First-principles data

post-perovskite calcium ruthenium trioxide, 300 K by r²SCAN => intragrain lattice thermal conductivity along a for a grain size of 100 nm 19 W/m·K, lattice thermal conductivity along the b axis within a single 100 nm grain 5.3 W/m·K, phonon thermal conductivity in the c direction inside one 100 nm grain 9.7 W/m·K
Ca3NiMnO6 [R-3c], at 600 K by r2SCAN+U => intragrain lattice thermal conductivity along a for a grain size of 100 nm 2.1 W/m·K, lattice thermal conductivity along the b axis within a single 100 nm grain 2.1 W/m·K, phonon thermal conductivity in the c direction inside one 100 nm grain 3.1 W/m·K
arsenopyrite-type rhodium diphosphide, 600 K by r²SCAN => intragrain lattice thermal conductivity along a for a grain size of 100 nm 10 W/m·K, lattice thermal conductivity along the b axis within a single 100 nm grain 12 W/m·K, phonon thermal conductivity in the c direction inside one 100 nm grain 12 W/m·K
Mg2Ge2As3P [C2, monoclinic], 600 K by r²SCAN => intragrain lattice thermal conductivity along a for a grain size of 100 nm 3.7 W/m·K, lattice thermal conductivity along the b axis within a single 100 nm grain 3.5 W/m·K, phonon thermal conductivity in the c direction inside one 100 nm grain 3.4 W/m·K
SrAl2Sb2 [R-3m, rhombohedral], 300 K by r2SCAN+rVV10 => intragrain lattice thermal conductivity along a for a grain size of 100 nm 7.0 W/m·K, lattice thermal conductivity along the b axis within a single 100 nm grain 7.0 W/m·K, phonon thermal conductivity in the c direction inside one 100 nm grain 5.8 W/m·K
BiInSe2 [R3m, rhombohedral], 300 K by r2SCAN+rVV10 => intragrain lattice thermal conductivity along a for a grain size of 100 nm 0.97 W/m·K, lattice thermal conductivity along the b axis within a single 100 nm grain 0.97 W/m·K, phonon thermal conductivity in the c direction inside one 100 nm grain 0.40 W/m·K
Cu2BeSiS4 [I-42m, tetragonal], 300 K by r²SCAN => intragrain lattice thermal conductivity along a for a grain size of 100 nm 5.5 W/m·K, lattice thermal conductivity along the b axis within a single 100 nm grain 5.5 W/m·K, phonon thermal conductivity in the c direction inside one 100 nm grain 3.3 W/m·K
FeTh2S5 [C2/c, monoclinic], 300 K by r²SCAN => intragrain lattice thermal conductivity along a for a grain size of 100 nm 1.5 W/m·K, lattice thermal conductivity along the b axis within a single 100 nm grain 1.2 W/m·K, phonon thermal conductivity in the c direction inside one 100 nm grain 1.6 W/m·K
beryllium telluride (BeTe) [R-3m, rhombohedral], 600 K by r2SCAN+rVV10 => intragrain lattice thermal conductivity along a for a grain size of 100 nm 8.5 W/m·K, lattice thermal conductivity along the b axis within a single 100 nm grain 8.5 W/m·K, phonon thermal conductivity in the c direction inside one 100 nm grain 0.62 W/m·K
aluminum selenate (Al2(SeO4)3) [R-3, rhombohedral], 600 K by r²SCAN => intragrain lattice thermal conductivity along a for a grain size of 100 nm 1.6 W/m·K, lattice thermal conductivity along the b axis within a single 100 nm grain 1.6 W/m·K, phonon thermal conductivity in the c direction inside one 100 nm grain 1.3 W/m·K
boron subarsenide (B6As) [R-3m, rhombohedral], 600 K by r²SCAN => intragrain lattice thermal conductivity along a for a grain size of 100 nm 20 W/m·K, lattice thermal conductivity along the b axis within a single 100 nm grain 20 W/m·K, phonon thermal conductivity in the c direction inside one 100 nm grain 20 W/m·K
CuZnW2O8 [P1, triclinic], 300 K by r²SCAN => intragrain lattice thermal conductivity along a for a grain size of 100 nm 2.8 W/m·K, lattice thermal conductivity along the b axis within a single 100 nm grain 4.6 W/m·K, phonon thermal conductivity in the c direction inside one 100 nm grain 2.2 W/m·K
trechmannite AgAsS2, 300 K by r²SCAN => intragrain lattice thermal conductivity along a for a grain size of 100 nm 0.56 W/m·K, lattice thermal conductivity along the b axis within a single 100 nm grain 0.56 W/m·K, phonon thermal conductivity in the c direction inside one 100 nm grain 0.35 W/m·K
BiInSeS2 [P21/m, monoclinic], 300 K by r2SCAN+rVV10 => intragrain lattice thermal conductivity along a for a grain size of 100 nm 0.62 W/m·K, lattice thermal conductivity along the b axis within a single 100 nm grain 1.3 W/m·K, phonon thermal conductivity in the c direction inside one 100 nm grain 0.75 W/m·K
Y2IrO6 [P21/c, monoclinic], 300 K by r²SCAN => intragrain lattice thermal conductivity along a for a grain size of 100 nm 2.8 W/m·K, lattice thermal conductivity along the b axis within a single 100 nm grain 3.1 W/m·K, phonon thermal conductivity in the c direction inside one 100 nm grain 1.9 W/m·K
K2Sm2IrO7 [R-3c, rhombohedral], 600 K by r²SCAN => intragrain lattice thermal conductivity along a for a grain size of 100 nm 1.2 W/m·K, lattice thermal conductivity along the b axis within a single 100 nm grain 1.2 W/m·K, phonon thermal conductivity in the c direction inside one 100 nm grain 1.6 W/m·K
SrCoAs2O7 [P21/c, monoclinic], 600 K by r2SCAN+U => intragrain lattice thermal conductivity along a for a grain size of 100 nm 1.4 W/m·K, lattice thermal conductivity along the b axis within a single 100 nm grain 1.4 W/m·K, phonon thermal conductivity in the c direction inside one 100 nm grain 1.3 W/m·K
Ba2TaAs3 [Cmcm, orthorhombic], 300 K by r2SCAN+rVV10 (remark: metallic, and in good metals electrons carry most of the heat; the lattice part leaves out scattering by electrons, so may be too high) => intragrain lattice thermal conductivity along a for a grain size of 100 nm 1.5 W/m·K, lattice thermal conductivity along the b axis within a single 100 nm grain 1.5 W/m·K, phonon thermal conductivity in the c direction inside one 100 nm grain 2.6 W/m·K
lithium cuprate (Li2CuO2) [Immm, orthorhombic], 600 K by r²SCAN => intragrain lattice thermal conductivity along a for a grain size of 100 nm 13 W/m·K, lattice thermal conductivity along the b axis within a single 100 nm grain 5.2 W/m·K, phonon thermal conductivity in the c direction inside one 100 nm grain 5.9 W/m·K
Mn2Hf3S8 [C2/m, monoclinic], 300 K by r²SCAN => intragrain lattice thermal conductivity along a for a grain size of 100 nm 1.4 W/m·K, lattice thermal conductivity along the b axis within a single 100 nm grain 2.3 W/m·K, phonon thermal conductivity in the c direction inside one 100 nm grain 2.4 W/m·K
BaCaTi2O6 [Amm2, orthorhombic], 300 K by r²SCAN => intragrain lattice thermal conductivity along a for a grain size of 100 nm 5.2 W/m·K, lattice thermal conductivity along the b axis within a single 100 nm grain 4.0 W/m·K, phonon thermal conductivity in the c direction inside one 100 nm grain 3.2 W/m·K
MgZnSnO4 [Imma, orthorhombic], 600 K by r²SCAN => intragrain lattice thermal conductivity along a for a grain size of 100 nm 5.3 W/m·K, lattice thermal conductivity along the b axis within a single 100 nm grain 6.5 W/m·K, phonon thermal conductivity in the c direction inside one 100 nm grain 4.7 W/m·K
Cs2P2Se6 [Immm, orthorhombic], 300 K by r2SCAN+rVV10 => intragrain lattice thermal conductivity along a for a grain size of 100 nm 0.77 W/m·K, lattice thermal conductivity along the b axis within a single 100 nm grain 0.31 W/m·K, phonon thermal conductivity in the c direction inside one 100 nm grain 0.48 W/m·K
CaAsP [Pm], at 300 K by r²SCAN => intragrain lattice thermal conductivity along a for a grain size of 100 nm 1.8 W/m·K, lattice thermal conductivity along the b axis within a single 100 nm grain 5.5 W/m·K, phonon thermal conductivity in the c direction inside one 100 nm grain 1.5 W/m·K